Compound	Space group	System	Method	E$_{f}$ [eV atom⁻¹]
HfMnP	P-62m, #189	-	DFT (r2SCAN)	-1.00
Pb$_{3}$WO$_{6}$	R3m, #160	no spin	DFT (r2SCAN)	-1.66